First-principles data

Calculations on the (11-20) surface of Au3Ag3In2 (P3m1) (7.4 Å film) with HISS yield a vacuum work function of 4.28 eV.

With r2SCAN+SOC, we obtain for Rh5 Sn1 (010) (Cmmm, orthorhombic) (5.8 Å thick film) a vacuum work function of 4.85 eV.

With r2SCAN, we obtain for Co4 Cu2 Ni1 (11-20) (R3m, rhombohedral) (6.1 Å thick film) a vacuum work function of 4.44 eV.

With TASK, we obtain for the (001) surface of Rb2TcBr2I4 (C2/m) (12.6 Å film) (remark: doubtful: a label or description may not fit the structure that was computed) a vacuum work function of 5.22 eV.

With LDA, we obtain for ordered Hf0.5Ti0.5MoN2 (010) (C2/m, monoclinic) (7.2 Å thick film) a vacuum work function of 3.46 eV.

With PBEsol, we obtain for In1 Mg3 Zn1 (001) (C2/m, monoclinic) (9.3 Å thick film) a vacuum work function of 4.17 eV.

Calculations on Ge3 La2 Zn6 (10-10) (P-62m, hexagonal) (13.2 Å thick film) with r2SCAN+SOC yield a vacuum work function of 3.17 eV.

Calculations on L12 AgCu3 (111) (Pm-3m, cubic) (6.4 Å thick film) with HSE06 (remark: doubtful) yield a vacuum work function of 4.51 eV.

With MVS, we obtain for Ca5 Mg1 (11-20) (P-6m2, hexagonal) (7.6 Å thick film) a vacuum work function of 2.66 eV.

Calculations on Cr1 W5 (110) (C2/m, monoclinic) (8.9 Å thick film) with MS-B86bl yield a vacuum work function of 3.84 eV.

Calculations on the (101) surface of HfCuGe2 (P4/nmm) (3.5 Å film) with MS-B86bl yield a vacuum work function of 4.25 eV.

Calculations on Ta4 Ti1 W5 (110) (P4/mmm, tetragonal) (4.5 Å thick film) with HSE06 yield a vacuum work function of 4.70 eV.

With PBEsol, we obtain for Au2 Cu1 Ta1 (110) (P4/mmm, tetragonal) (8.2 Å thick film) a vacuum work function of 4.75 eV.

Calculations on ordered Sn0.5Ge0.5 (0001) (P6_3/mmc, hexagonal) (14.1 Å film with H-terminated surfaces) with TM yield a vacuum work function of 4.41 eV.

Calculations on Al2 Au2 Sr1 (100) (I4/mmm, tetragonal) (8.6 Å thick film) with HSE06 yield a vacuum work function of 3.65 eV.

Calculations on Cl substituting for S in a sheet of TaSSe (1 in 12) with LDA yield a vacuum work function of 5.86 eV.